crystal & space group & case & method & calculated VBM–CBM gap [eV] \\
\hline
monoclinic Ga6 S1 Se1 Te4 & Cm & freestanding sheet, 2 layers & HSE12 & 2.35 \\
Nb1 O4 Rh1 & - & (001)-oriented slab, about 13 Å thick (on the ordered crystal's own axes) & DFT-HSE06 & 1.81 \\
monoclinic Cl4 Hg1 In2 Pb1(010) surface & C2/m & 10.8 Å film & DFT-r2SCAN & 1.75 \\
tetragonal Nb1 Ru4 Ti3(110) surface & P4/mmm & 8.7 Å film & DFT-HSE06 & 0.00 \\